Computed values

- MgCdZn$_{3}$Te$_{5}$, (010)-oriented film, about 9 Å thick (on the ordered crystal's own axes), with Se for the outermost Te: HSE06 calculated E$_{gap}$ 2.52 eV
- orthorhombic Zr$_{4}$N$_{4}$BrClI$_{2}$ (Fmm2): DD-RSH-CAM calculated E$_{gap}$ 2.78 eV
- IrRhGe4 (I41/amd), (110) surface, 6.2 Å film: HSE06 calculated E$_{gap}$ 0.00 eV
- monoclinic Sc$_{4}$Ag$_{2}$ZnCd (C2/m): r2SCAN-L calculated E$_{gap}$ 0.00 eV
- tetragonal NbAsO$_{5}$ (P4/n), (100) face, 13.2 Å film: HSE06 calculated E$_{gap}$ 4.16 eV
- monoclinic AgInS$_{2}$ (C2/m): HSE06 calculated E$_{gap}$ 1.99 eV [experiment: AgInS2 (phase not stated): band gap 1.9 eV]
- monoclinic CoAl$_{2}$Si$_{2}$ (C2/m), (010) face, 7.3 Å film: HSE06 calculated E$_{gap}$ 0.00 eV
- hexagonal Sc$_{3}$Ru$_{3}$BP$_{2}$ (P$\bar{6}$2m), (10$\bar{1}$0) face, 16.9 Å film: HSE12s calculated E$_{gap}$ 0.00 eV